Calculated properties

[r2SCAN+rVV10] Ca2Y2Se5 (P-3m1): magnetic moment = 0.00 μB per atom
[r²SCAN] LuWN3 (C2/c): magnetic moment = 0.00 μB per atom
[r²SCAN] Nb4FeOs3Sb4 (P-43m, No. 215): magnetic moment = 0.00 μB per atom
[r²SCAN] Pd22Se3 (C222, No. 21) (remark: the magnetic order is undecided): magnetic moment = 0.21 μB per atom
[HSEsol] Ca5Zn12GaSb12 (P-31m, No. 162): magnetic moment = 0.00 μB per atom
[r2SCAN+rVV10] CdSnAs2 (R3m): magnetic moment = 0.00 μB per atom
[SCAN] OsSi2P4 (Pc, No. 7): magnetic moment = 0.00 μB per atom
[r²SCAN] ReAl6 (Cmcm, No. 63): magnetic moment = 0.00 μB per atom
[r²SCAN] SrIr4PbGe2Si2 (P4/mmm): magnetic moment = 0.00 μB per atom
[r2SCAN+rVV10] HfGeSe3 (Pnma, No. 62): magnetic moment = 0.00 μB per atom
[r²SCAN] InGaN2 (P-4): magnetic moment = 0.00 μB per atom
[r²SCAN] LaCo2Al9 (I4_1/amd, No. 141): magnetic moment = 0.00 μB per atom
[r²SCAN] Na2CaMo6Se8 (P1): magnetic moment = 0.00 μB per atom
[r²SCAN] MoCoP (P-62m) (remark: the magnetic order is undecided): magnetic moment = 0.07 μB per atom
[r²SCAN] RbTa8C4Se8 (P-3m1, No. 164): magnetic moment = 0.00 μB per atom
[r²SCAN] Pd13Si2 (P-1, No. 2): magnetic moment = 0.00 μB per atom